Computed values

We ran rev-vdW-DF2 on SiH2OH on W(110) and found that its d(Si_ads–W_surf), shortest is 2.50 Å, its d(H_ads–W_surf), shortest is 1.82 Å, its O–H bond distance in the adsorbate is 0.97 Å, its O–Si bond distance in the adsorbate is 1.65 Å and its r_max(Si–H), adsorbate-internal bonds is 1.81 Å.